{"compound": "(0001)-oriented β-Si3N4 with surface concentrations of 6.0 × 10¹⁴ NH2/cm² and 6.0 × 10¹⁴ NH/cm²", "system": "N atom (in C10H24N3W; bonded to 2 C and W) of the adsorbed product of the step N-H* + W(NtBu)2(NMe2)2 → N-W(NtBu)2(NMe2)* + HNMe2, coverage 0.67 × 10¹⁴ cm⁻²", "method": "r2SCAN+rVV10", "remark": "the product may have lower forms", "bond distance R(N–C) [angstrom]": 1.45, "bond distance R(N–W) [angstrom]": 1.96, "z − z(top heavy atom of the adsorbate-free surface) [angstrom]": 2.5}
{"compound": "the aqueous oxidation of the Si-H bond of Si(GeH3)(SiH3)2-H (a cluster model of SiGe) by HO2⁻", "system": "3 further explicit waters, etchant at 1 mol/L, multistep oxidation", "method": "ωB97M-V/SMD//B3LYP-D4", "remark": "this method missed its lab check; probably too high, as this functional overestimates saddles with a long O-O bond", "electronic energy of the second transition state relative to the separated reactants (H-O forms, Si-H breaks and O-O breaks) [kJ/mol]": 45.3}
{"compound": "alpha-quartz SiO2", "space_group": "P3221", "system": "interstitial Li, net spin 0 μB at charge +1 and 1 μB at charge 0", "method": "HSE06", "remark": "one charge is never the lowest (negative U); such values missed their lab check", "E(q = +1, R_eq of q = 0) − E(q = +1, R_eq of q = +1) [eV]": 3.09, "S (q = +1, from the q = 0 geometry)": 82, "effective harmonic phonon energy of the q = +1 potential energy curve in the +1/0 configuration coordinate diagram [meV]": 35, "effective harmonic phonon energy of the q = 0 potential energy curve in the +1/0 configuration coordinate diagram [meV]": 37, "emission FWHM at 0 K for hole capture in charge state 0 [eV]": 0.83}
{"compound": "N2H4* → 2 NH2* step on Mo(110) bearing an adlayer of 7.1 NH/nm²", "system": "slab area 1.12 × 10⁻¹⁴ cm² per cell", "method": "rev-vdW-DF2", "remark": "not checked against measurements; the layer has a lower arrangement that the search missed; the search may have missed a lower arrangement of the layer", "reaction energy for separately adsorbed reactants and products [eV]": -2.88}
{"compound": "bare monoclinic HfO2(-111) substrate", "system": "ordered monolayer of the phosphonic acid C11H25O3P (R-PO(OH)2 → RPO3H* + H*, R = undecyl, H* on a surface anion)", "method": "rev-vdW-DF2", "remark": "not checked against measurements; a small difference, which magnifies errors; at one density or more, a proton has passed between the heads, so the equation gives their average form; at one density or more, protons moved, so the layer isn't quite the equation's product", "reaction energy per additional molecule as coverage goes from 2.29 to 4.58 nm⁻² (negative if favourable) [eV]": -2.5}
{"compound": "freestanding buckled arsenene monolayer with one adsorbed Ti atom", "method": "r2SCAN+rVV10", "remark": "depends on the cell's size; not checked against measurements", "q = 0 formation energy w.r.t. hcp Ti [eV]": 0.99}
{"compound": "periodic (001) heterostructure of rutile-structured TiO2 and HfO2", "system": "alternating layers 3 and 3 cation planes thick, no external stress, space group Pm, ideal rutile setting with a ≤ b", "method": "r2SCAN+rVV10", "remark": "not checked against measurements; functionals give different space groups; undoped rutile TiO2 comes out much too soft", "mean Ti polar displacement along the a axis [angstrom]": 0.015, "site-averaged Ti polar displacement δ_b [angstrom]": 0.092, "site-averaged Ti polar displacement δ_c [angstrom]": 0.000}
{"compound": "the reaction Ti(NH3)(Cp)* → Ti(NH2)(Cp)* + H* on N/Ti-terminated TiN(100)", "method": "harmonic transition-state theory on RPBE//rev-vdW-DF2", "log₁₀ of the forward rate constant k_f (s⁻¹) at 200 °C": 8.7, "log₁₀ of the forward rate constant k_f (s⁻¹) at 300 °C": 9.3, "log₁₀ of the forward rate constant k_f (s⁻¹) at 400 °C": 9.7, "log10 of the reverse rate coefficient in s⁻¹ per surface site at 300 °C, for unit coverages of the reacting species": 2.0}
{"compound": "an isolated pair of neutral Mn and Pt atoms", "system": "lowest electronic state found, relative to the separate atoms", "method": "scalar-relativistic MP2", "remark": "not checked against measurements; lacks spin-orbit coupling, which matters here", "potential energy of interaction with the atoms 1 Å apart [eV]": 146.6, "potential energy of interaction with the atoms 1.1 Å apart [eV]": 89.02, "potential energy of interaction with the atoms 1.2 Å apart [eV]": 53.68, "potential energy of interaction with the atoms 1.3 Å apart [eV]": 32.12, "potential energy of interaction with the atoms 1.5 Å apart [eV]": 11.32, "potential energy of interaction with the atoms 1.6 Å apart [eV]": 6.970}
{"compound": "ordered Hf0.5Zr0.5O2", "space_group": "Cmmm, #65", "system": "Ti_i defect", "method": "G0W0 from r2SCAN + r2SCAN relaxation energies", "remark": "a lower state may be missing; less sure for a partly filled d or f shell; the host's gap may be too narrow; not converged with the cell's size; not checked against measurements", "transition level ε(+3/+2) measured from the VBM [eV]": 3.75, "transition level ε(+2/+1) measured from the VBM [eV]": 4.49}
{"compound": "InGaZnO4 (amorphous, low density, 5.24 g/cm³)", "system": "Zn atom (bonded to 3 O; to 4 O without the defect; 2.51 Å from the defect) at an O vacancy (charge 0; the missing O was bonded to 2 Ga and 2 Zn; nearest metals Ga at 1.5 Å, Ga at 1.6 Å, Zn at 2.5 Å, Zn at 3.3 Å and Zn at 3.6 Å)", "method": "LAK on r2SCAN geometries", "remark": "such values missed their lab check; a learned potential made the glass", "C_Q(⁶⁷Zn) [MHz]": 54.1}
{"compound": "amorphous oxide of In and Zn in the atomic ratio 1:1", "system": "O atom (bonded to 3 In and 1 Zn; 2.92 Å from the defect) at an O vacancy holding one H (charge -1; as H on metal; the missing O was bonded to 3 In and 1 Zn; nearest metals In at 1.7 Å, In at 2.3 Å, In at 2.5 Å, In at 2.5 Å and Zn at 3.5 Å)", "method": "HSE06 on r2SCAN geometries", "remark": "such values missed their lab check; a learned potential made the glass; it may ionize in a larger cell; metals trap two of the electrons, and in HSE06 such forms are almost never as stable as charge +1; the sign means little, as η is near 1", "NQCC C_Q for ¹⁷O [MHz]": 2.66}
{"compound": "hydroxylated anatase TiO2(001) surface bearing 4.7 terminal OH/nm², after 1.6 OH/nm² were substituted by F", "system": "reaction OH(surface) + HF(g) → F(surface) + H2O(g), periodic surface cell, 1.28 nm² in area", "method": "HSE06//r2SCAN+rVV10", "remark": "not checked against measurements; a rebuilt layer, which a real surface needn't reach", "average ΔE of reaction over the coverage range from zero to the present coverage [eV]": -0.47, "mean energy change of the reaction on going from 0.8 nm⁻² to this coverage [eV]": -0.45}
{"compound": "amorphous In-Ga-Zn-O (In:Ga:Zn = 1:3:2)", "system": "O atom (neighbours Ga at 1.91 Å (which has 4 O), Ga at 1.95 Å (5 O), Zn at 2.20 Å (5 O), In at 2.33 Å (6 O)), defect-free quenched configuration #1, spectral broadening 1 eV, measured ZnO peak used as the energy calibration standard", "method": "r2SCAN with a full core hole", "remark": "such values missed their lab check; a learned potential made the glass", "E_onset (O K-edge, σ = 0.25 Mb) [eV]": 532.40, "center of gravity of the O K-edge absorption from 528 to 548 eV [eV]": 538.25, "X-ray absorption peak energy E_p (O K edge, 1st of 4 peaks) [eV]": 534.4, "energy of the 2nd of 4 peaks in the O K-edge XANES [eV]": 536.8, "O K-edge photoabsorption peak location (no. 3 of 4) [eV]": 540.0, "O K-edge XAS peak position (4th of 4 peaks) [eV]": 546.1}
{"compound": "metal-ferroelectric-metal stack of (111)-oriented Pca2_1 Hf0.5Zr0.5O2 and Ag(111) electrodes at zero bias", "system": "6 cation planes thick, ordered alloy, fcc Ag strained to fit the film, abrupt single-domain model, polarization counted from cubic fluorite, at the interface that the polarization points away from", "method": "r2SCAN+rVV10", "remark": "not checked against measurements; the electrode is strained by up to 6.6%; an electrode reconstructed", "areal density of contacts between hafnium in the film and silver in the electrode [per nm²]": 11.0, "closest Hf(film)···Ag(electrode) contact [angstrom]": 3.50, "average Hf(film)–Ag(electrode) contact distance [angstrom]": 3.64}
{"compound": "β-MoSi2", "space_group": "P6222", "system": "interstitial B, with the pure elements as reservoirs", "method": "r2SCAN with HSE06 band edges", "remark": "an unsure finite-size correction; a lower state may be missing; not checked against measurements", "ΔH_f (E_F = E_VBM + E_g/2) [eV]": 3.77, "most stable charge state with the Fermi level at midgap [e]": 3}
{"compound": "reaction Ir(hfac)(CO)2* → Ir(CF3C(O)CC(CF3)O)(CO)2* + H* on Ir(111)", "system": "hfac: hexafluoroacetylacetonate", "method": "r2SCAN+rVV10//rev-vdW-DF2", "remark": "the same calculation in rev-vdW-DF2 missed its lab check", "intrinsic activation energy of the surface step, from the adsorbed reactant [eV]": 1.05, "E_TS relative to the gas-phase reactant [eV]": -2.57}
{"compound": "C2H5* dissociation to CH3CH* + H* on the IrAl(110) surface exposing both Al and Ir", "method": "harmonic transition-state theory on RPBE//rev-vdW-DF2", "log₁₀ of the forward rate constant k_f (s⁻¹) at 200 °C": 8.1, "log₁₀ of the forward rate constant k_f (s⁻¹) at 300 °C": 8.9, "log₁₀ of the forward rate constant k_f (s⁻¹) at 400 °C": 9.5, "log10 of the reverse rate coefficient in s⁻¹ per surface site at 300 °C, for unit coverages of the reacting species": 8.0}
{"compound": "HfCp2Cl2 adsorbed on bare W(110)", "system": "0.88 intact molecules per nm²", "method": "rev-vdW-DF2", "remark": "at best metastable, as a reacted form is lower in r2SCAN+rVV10", "shortest bond from adsorbate Cl to surface W [angstrom]": 2.53}
{"compound": "WSi2", "space_group": "I4/mmm, #139", "system": "interstitial B diffusion, along [001], the fastest diffusion direction", "method": "PBEsol + harmonic transition-state theory on rescaled r2SCAN geometries and vibrations", "remark": "not checked against measurements; most of the impurity would be trapped at vacancies, so a measured diffusivity would be lower", "log10 of the diffusion coefficient in m²/s at 100 °C": -29.8, "log10 of the diffusion coefficient in m²/s at 400 °C": -19.2, "log10 of the diffusion coefficient in m²/s at 800 °C": -14.3, "Arrhenius activation energy E_a of diffusion at 400 °C [eV]": 1.76, "log10 of the diffusion pre-exponential factor D_0 (m²/s) at 400 °C": -6.0}
{"compound": "AlMe3 adsorbed on hydroxylated α-Al2O3(1-102), with 4.1 terminal OH and 4.1 bridging OH per nm²", "system": "coverage 0.82 per nm², reacted: split into AlC2H6 (on Al and O) and CH3 (on Al), 1 Al-C bond opened", "method": "ωB97M-V//r2SCAN+rVV10", "remark": "not checked against measurements; counts from the monomer, though the vapour can be largely dimers; other products may be lower", "reactive chemisorption energy, gas-phase reference (negative = exothermic) [eV]": -2.52}
{"compound": "free-standing h-BN monolayer with one B vacancy and one Ru adatom, at 2% biaxial tensile strain", "method": "RPBE on r2SCAN+rVV10 geometries", "remark": "not checked against measurements; leaving the opening costs more", "activation energy for penetration of the sheet from the site where it lands [eV]": 1.78}
{"compound": "second transition state in the aqueous cleavage of the Al-N bond of Al(OH)2(H2O)-NHAl(OH)2(H2O) (a cluster model of AlN) by HO2⁻ (keeping its O-O bond)", "system": "3 further explicit waters, etchant at 1 mol/L, a path on which the metal first binds the new group; at this point: Al-N breaks", "method": "ωB97M-V/SMD//B3LYP-D4", "Wiberg bond order between the central Al and the leaving N": 0.11, "IAO atomic charge at the Al centre [e]": 1.49, "IAO-derived partial atomic charge on the N being displaced [e]": -1.08}
{"compound": "wz-GaN with a cation-site In concentration of 8.33%", "system": "(0001) growth plane, -2% biaxial strain, disorder represented by a single quasi-random Ga44In4N48 supercell", "method": "r2SCAN", "remark": "not checked against measurements", "longitudinal bulk acoustic wave velocity along the c axis, open circuit [km s⁻¹]": 8.13}
{"compound": "NiAl(110) at a terrace Br density of 1.1 per nm²", "system": "etch step *Al + *Br → AlBr(g) (the Al is an adatom, and takes Br from the terrace), periodic surface cell, 0.92 nm² in area", "method": "RPBE//r2SCAN+rVV10", "remark": "not checked against measurements", "net reaction energy after product desorption [eV]": 0.67, "reaction energy to the adsorbed products, before desorption [eV]": -1.30, "desorption energy of the product molecule [eV]": 1.97}
{"compound": "gaseous Mg(SiH3)2⁻", "system": "doublet, anion of: bis(silyl)magnesium", "method": "ωB97X-D3(BJ)", "energy of zero-point vibrations [eV]": 1.250}
{"compound": "aqueous HO2⁻", "system": "singlet, protonated at O; ligand, in any protonation state: peroxide", "method": "B3LYP-D4/C-PCM with no outer waters", "internuclear distance between the most positively charged H and the O bonded to it [angstrom]": 0.971, "zero-point energy [kJ mol⁻¹]": 34.9}
{"compound": "In–O bond cleavage in the indium silicate cluster model [In(OH)3–OSi(OH)3]⁻ by aqueous HF", "system": "3 added explicit waters, c(etchant) = 1 mol/L, via initial addition of the new group to the metal", "method": "r2SCAN-D4/SMD//B3LYP-D4", "remark": "this method missed its lab check; includes the metal's uptake of water; the metal may hold too few waters; forms with a further bridge, which can be much lower, were left out", "ΔG(separated reactants → product complex) at 25 °C [kJ mol⁻¹]": -19.6}
{"compound": "gas-phase reaction GaMe2(NiPr2) → GaMe2 + NiPr2", "method": "PBE0-D3(BJ)", "remark": "not checked against measurements", "bond dissociation enthalpy, ΔH_298 [kJ mol⁻¹]": 311.4, "entropy of reaction at 298 K and 1 bar [J/(mol K)]": 198}
{"compound": "the reaction SiHCl2* → SiCl2* + H* on Ru/Si-terminated CsCl-type RuSi(110)", "method": "RPBE//rev-vdW-DF2", "intrinsic activation energy of the surface step, from the adsorbed reactant [eV]": 0.50}
{"compound": "acid dissociation equilibrium CH3N5 ⇌ H⁺ + CH2N5⁻ in aqueous solution", "system": "ligand, in any protonation state: 5-aminotetrazolate", "method": "LC-ωPBE-D3(BJ)/SMD//B3LYP-D4 with no outer waters and a literature proton hydration energy", "remark": "the same calculation in ωB97M-V/SMD missed its lab check; the method's mean absolute error on like measurements is 3.8 log units", "−log₁₀ K_a (T = 25 °C)": 11.1}
{"compound": "gas-phase reaction GaCl2(NiPr2) → GaCl2 + NiPr2", "method": "PBE0-D3(BJ)", "remark": "not checked against measurements", "bond dissociation enthalpy, ΔH_298 [kJ mol⁻¹]": 292.1, "entropy of reaction at 298 K and 1 bar [J/(mol K)]": 199}